First-principles data

film of LuNi on a-HfO$_2$
functional: r²SCAN
remark: a learned potential made the glass; this method failed a lab check: effective work function on HfO₂
effective work function of the metal on the dielectric: 3.507 eV

film of Re$_3$In on a-ZrO$_2$
functional: r²SCAN
remark: a learned potential made the glass; this method failed a lab check: effective work function on HfO₂
effective work function of the metal on the dielectric: 4.146 eV

film of Bi$_3$Ni on a-SiO$_2$
functional: r²SCAN
remark: a learned potential made the glass
effective work function of the metal on the dielectric: 4.115 eV
work function Φ of the detached electrode: 4.009 eV
unrelaxed W$_{sep}$: 0.068 J/m2

film of largely disordered Hf$_3$Os on a-Al$_2$O$_3$, interfacial oxygen 2 nm⁻²
functional: r²SCAN
remark: a learned potential made the glass; this method failed its lab check
effective work function of the metal on the dielectric: 3.674 eV

film of crystalline WZrN$_2$ on a-HfO$_2$, interfacial oxygen 7 nm⁻²
functional: r²SCAN
remark: a learned potential made the glass; this method failed its lab check
effective work function of the metal on the dielectric: 4.341 eV

film of Os$_3$Ta on a-SiO$_2$
functional: r²SCAN
remark: a learned potential made the glass
effective work function of the metal on the dielectric: 4.278 eV
work function Φ of the detached electrode: 4.442 eV

film of crystalline ScTaN$_2$ on a-HfO$_2$, interfacial oxygen 4.5 nm⁻²
functional: r²SCAN
remark: a learned potential made the glass; this method failed its lab check
effective work function of the metal on the dielectric: 4.250 eV

film of HfPd on a-ZrO$_2$
functional: r²SCAN
remark: a learned potential made the glass; this method failed a lab check: effective work function on HfO₂
effective work function of the metal on the dielectric: 3.779 eV